First-principles data

1. monoclinic gallium oxide, nitrogen–sulfur defect pair (N_O–S_O), net charge -1, at one O lattice position having 4 Ga atoms 1.87 to 2.07 Å away and another having 3 Ga atoms 1.84 to 1.94 Å away: r²SCAN mean Bader charge on 2 Ga atoms at 1.6 Å from the defect centre 1.85 e, mean Bader charge on 2 O atoms at 2.4 Å from the defect centre -1.31 e, net Bader charge of one gallium atom located 2.5 Å from the centre of the defect 1.93 e, net Bader charge of one oxygen atom located 2.8 Å from the centre of the defect -1.30 e, net Bader charge of one gallium atom located 3.2 Å from the centre of the defect 1.82 e, Bader charge of one Ga atom 3.3 Å from the defect center (lower value of the 2 types at that distance) 1.76 e